Within hybrid DFT (HSE06), interstitial H near the interface of amorphous Al2O3 on amorphous InGa3Zn2O8 (0.6 Å into the amorphous InGa3Zn2O8 from interface 1, bonded to 1 O at charge +1, bonded to 1 Zn at charge -1) (remark: one site in one model; one charge is only metastable; this method missed its lab check) is found to have a thermodynamic charge-state transition energy (+1/0) measured from the valence band top of amorphous InGa3Zn2O8 of 5.46 eV, a thermodynamic transition level (+1/0), energy below the conduction band minimum of amorphous InGa3Zn2O8 of -2.60 eV, a thermodynamic charge-state transition energy (+1/0) measured from the valence band top of amorphous Al2O3 of 5.20 eV and a thermodynamic transition level (+1/0), energy below the conduction band minimum of amorphous Al2O3 of 0.23 eV.